[r2SCAN meta-GGA] N on Si's site near the interface of SiO2 on Si0.75Ge0.25(001) strained to Si, 2.4 Å into the Si0.75Ge0.25 from interface 1 (remark: one site in one model; shallow levels aren't counted; includes a wider rearrangement of the stack): stable defect charge at EF − EV = 0, with EV that of Si0.75Ge0.25 = 0.00 e, stable charge q at the Si0.75Ge0.25 conduction-band edge Fermi level position = -1 e